* monoclinic ZrO2 (P2_1/c), (Ca_Zr + La_Zr) complex: r2SCAN lowest obtained energy ΔE_min at 4.56 Å defect spacing and charge -3, measured from the closest-pair configuration -0.05 eV
* wurtzite ZnO, (Ga_Zn + Li_Zn) complex: r2SCAN lowest obtained energy ΔE_min at 4.56 Å defect spacing and charge 0, measured from the closest-pair configuration 0.16 eV
* wurtzite AlN (P63mc), C on N's site next to Ti on Al's site: r2SCAN lowest obtained energy ΔE_min at 3.08 Å defect spacing and charge 0, measured from the closest-pair configuration 0.38 eV, lowest obtained energy ΔE_min at 3.64 Å defect spacing and charge 0, measured from the closest-pair configuration 0.72 eV, lowest obtained energy ΔE_min at 4.37 Å defect spacing and charge 0, measured from the closest-pair configuration 0.77 eV
* zinc-blende GaAs (F-43m), As on Ga's site next to a vacancy of Ga: r2SCAN (remark: As_Ga–v_Ga can rearrange into a lower defect) lowest obtained energy ΔE_min at 5.67 Å defect spacing and charge -1, measured from the closest-pair configuration 0.51 eV